First-principles data

PBEsol gives CsTeSe3 [P21/c] a volume of 32.4 Å³/atom.
vdW-DF3-opt1 predicts that V_Pd^{0} (site 1 of 4) in Pd9Al2Bi [P4/mmm] (48 atoms/cell) has a density of states within about 0.4 eV of the Fermi level of 0.586 states/eV per atom.
r²SCAN gives Fe_Ti in Ti2C [I4_1/amd] (substituted fraction x = 1/16) a density of states within about 0.4 eV of the Fermi level of 0.561 states/eV per atom, a spin polarisation near the Fermi level of 7.00 %, a net spin moment of the cell of 3.225 μB and a largest spin moment on one atom of 2.460 μB.
HSE06 gives Br_Te (site 2 of 4) in Cd7Se3Te4 [P1] (substituted fraction x = 1/8) (remark: doubtful: it includes the strain energy of another functional's geometry) a substitution energy of 0.66 eV.
HSE06 gives V_Sn^{0} (site 3 of 3) in La4PdSn3 [Pmm2] (32 atoms/cell) a density of states within about 0.4 eV of the Fermi level of 0.682 states/eV per atom.
r2SCAN+SOC gives IrPt4Pd3 [I4/mmm] a density of states within about 0.2 eV of the Fermi level of 1.366 states/eV per atom.
LDA predicts that ordered InTa0.5Nb0.5O4 [C2] (remark: doubtful: it includes the strain energy of another functional's geometry) has a formation energy of -2.67 eV/atom.
HSE06 gives Ca3IrIn3Ge2 [P-62m] a density of states within about 0.2 eV of the Fermi level of 0.526 states/eV per atom.
PBEsol predicts that the (001) surface of SrGa2Al [Pnma] (17.2 Å thick film) has a work function of 3.60 eV.
PET-OMat-S (machine-learned potential) gives NbNiAl2 [P4/mmm] an elastic constant C44 of 112.3 GPa, a Poisson's ratio (Hill average) of 0.264, a longitudinal speed of sound in a polycrystal of 6.744 km/s, a transverse speed of sound in a polycrystal of 3.820 km/s and an elastic Debye temperature of 520.1 K.
vdW-DF-cx predicts that V_S^{0} (site 1 of 6) in HfTaSnS6 [P3m1] (36 atoms/cell) has a density of states within about 0.4 eV of the Fermi level of 0.360 states/eV per atom.
r²SCAN gives V_O^{0} (next to 2 Ta) in Sr2TaO4 [I4/mmm] (35-atom supercell, elemental reference states) (remark: doubtful: it includes the strain energy of another functional's geometry) a formation energy of 5.44 eV.